Computed values

With r2SCAN meta-GGA, we obtain for carbon-site oxygen adjacent to a carbon-on-silicon antisite defect in 4H-SiC (4H polytype, charge +1, Cs symmetry, atom: the defect's O, with 3 Si as neighbours) an on-site IFC along the stiffest principal axis (rest of the lattice fixed) of 15.9 eV/Å², a middle eigenvalue of the on-site force-constant matrix with all other atoms held fixed of 15.4 eV/Å² and a self-force constant along the softest principal axis with the rest of the lattice frozen of 9.69 eV/Å².